Simulation summary

tantalum vanadium silicide TaV₂Si₆ (space group C222); HSE06 hybrid DFT; theoretical electronic band gap 0.00 eV
intermetallic Co₅CuGa₄ (space group P4/mmm); DFT (PBEsol); theoretical electronic band gap 0.00 eV
indium aluminum arsenide In₂AlAs₃ (space group C222₁), (110) facet, film 5.6 angstroms in thickness; HISS (remark: doubtful: the cells may differ in a second way, such as a distortion that only some of them made, so their differences needn't come from the stated change); theoretical electronic band gap 1.02 eV
Ag2WSe4 (space group I-42m), sheet, 2 layers; HSE06 hybrid DFT; theoretical electronic band gap 1.74 eV
rubidium manganese sulfide RbMn₅S₈ (space group C2/m); HSE06 hybrid DFT; theoretical electronic band gap 0.00 eV
BiCaHfO₆Sr (space group Cm); DFT-LDA; theoretical electronic band gap 0.00 eV
CsLuTe2 (space group P63/mmc); HSE06 hybrid DFT; theoretical electronic band gap 2.08 eV
Cd2SeTe (space group P4/nmm), (100) surface, 4.2 Å film; HSE06 hybrid DFT; theoretical electronic band gap 1.35 eV
As₃BrHg₂ (110) surface (space group C2/c), film 12.1 angstroms in thickness; r2SCAN meta-GGA; theoretical electronic band gap 1.24 eV
CoAgCu (space group C2/m), (001) surface, 13.5 Å film; HSEsol; theoretical electronic band gap 0.00 eV
HgIn2PbBr4 (space group C2/m); HSE06 hybrid DFT; theoretical electronic band gap 1.61 eV
intermetallic TiCu₅ (space group F-43m); HSE06 hybrid DFT; theoretical electronic band gap 0.00 eV
ordered AgTe₀.₅S₀.₅ (space group Cmc2₁); HSE06 hybrid DFT; theoretical electronic band gap 0.00 eV
S₄TeZr (space group C2/m), freestanding sheet, 3L; MS-B86bl; theoretical electronic band gap 1.26 eV
CFeLaN (100) surface (space group P4/nmm), film 7.2 angstroms in thickness; HSE06 hybrid DFT; theoretical electronic band gap 0.00 eV
SnPtO4 (space group Cmmm), (100) surface, 6.5 Å film; DFT-LDA; theoretical electronic band gap 0.15 eV
scandium molybdenum arsenide Sc₆MoAs₂ (space group P-62m), (10-10) facet, film 12.6 angstroms in thickness; WC; theoretical electronic band gap 0.00 eV
cesium phosphide Cs₂P₃ (space group Fmmm); DFT (PBEsol); theoretical electronic band gap 0.71 eV
intermetallic Ti₄Fe (space group I4/m); HSE06 hybrid DFT; theoretical electronic band gap 0.00 eV
AuAlS2 (space group P2/c), (010) surface, 3.5 Å film; HSE06 hybrid DFT; theoretical electronic band gap 2.82 eV
magnesium hafnium zirconium antimonide Mg₂HfZrSb₄ (space group P2/m); r2SCAN meta-GGA; theoretical electronic band gap 0.00 eV
niobium oxide arsenate (100) surface (space group P4/n), film 6.6 angstroms in thickness; HSE06 hybrid DFT; theoretical electronic band gap 4.50 eV
YSnSi (space group Fdd2); HISS; theoretical electronic band gap 0.00 eV
Ni2AuGa (space group Pmma); HSE06 hybrid DFT; theoretical electronic band gap 0.00 eV